Calculated properties

1. HfVSe4, 2D sheet, isotropic in-plane strain of +1%: hybrid DFT (HSE06) maximum atom-resolved spin moment 1.580 Bohr magnetons
2. SiSb2 in Pa-3: rSCAN electronic density of states near the Fermi level (within about 0.4 eV) 0.387 states/eV per atom
3. WSiC2 in Pm: DFT-PBEsol electronic density of states near the Fermi level (within about 0.4 eV) 0.361 states/eV per atom
4. Mg8GdNi4 in I4/mmm: PBE+U lattice parameter a 9.255 Å, length of lattice vector c 5.368 Å
5. Sr2SbVO6 in Pm, +2% strain along the [100] axis, no transverse cell relaxation: DFT-PBE ⟨dNN⟩ 2.002 Å, shortest Sr–X distance (X in the first shell) 2.557 Å, maximum first-shell bond length around strontium 2.816 Å
6. Zn2Ge in Fm-3m: DFT (r2SCAN) density 6.375 g/cm3, ⟨dNN⟩ 2.582 Å, lattice parameter a 5.962 Å, average nearest-neighbor distance at the 4-coordinate Zn site 2.582 Å
7. GeScSbSe2Te2 in I-4m2, -2.4% uniaxial strain along [001]: DFT (r2SCAN) ΔE vs. the undeformed cell 6.896 meV atom⁻¹, σ (uniaxial, tension positive) -3.318 GPa
8. MoPtSi in F-43m: MACE-MPA-0 (machine-learned potential) volume per atom 17 Å³ per atom
9. Pb2ZrSnO6 in P4/mmm: DFT-PBE formation energy per atom -1.8 eV atom⁻¹
10. WS2, 2D sheet: PET-OMAD-S (machine-learned potential) lowest optical phonon frequency at Γ (imaginary shown as negative) 276.1 cm⁻¹
11. spinel CdAl2O4 in Fd-3m: DFT-PBE Voigt–Reuss–Hill shear modulus 68.22 GPa, Young's modulus E in the Hill approximation 181.0 GPa, elastic constant C11 225.7 GPa, elastic constant C12 148.5 GPa, elastic constant C44 99.82 GPa
12. ordered AlP0.75Sb0.25 in Cm: DFT-PBEsol (remark: doubtful) electron effective mass 0.32 m_0
13. wüstite (FeO), -1% equibiaxial strain in (001): PET-OMat-S (machine-learned potential) ΔE vs. the undeformed cell 0.137 meV atom⁻¹, direction-averaged in-plane stress σip (positive for tension) -0.608 GPa
14. dhcp Al, strained +2.25% in shear between [1-100] and [11-20]: DFT (LDA) electronic density of states near the Fermi level (within about 0.2 eV) 0.400 states/eV per atom, mean Fermi velocity ⟨vF⟩ 12.99 10⁵ m/s, ΔE vs. the undeformed cell 0.629 meV atom⁻¹, τ_shear 0.731 GPa
15. Ru2GeSi in P21: DFT-PBE average nearest-neighbor distance at the 13-coordinate Ru site 2.756 Å
16. ordered Sn1.5Ge1.5As4 in R3: DFT-PBE formation energy per atom 0.1 eV atom⁻¹